Computed values

compound  symmetry  theory  result
K<sub>3</sub>O<sub>6</sub>Ra<sub>2</sub>U  C2/m  r2SCAN+U  modulus of the U atomic spin moment with SO coupling 0.85 μ_B; net spin magnetic moment including spin–orbit interaction 0.95 μB per formula unit
CrSe<sub>6</sub>Sn<sub>3</sub>  R3  r2SCAN+rVV10  resistivity–mean free path product along the worst axis 118 ×10⁻¹⁶ Ω m²; spin polarization of the current -9 %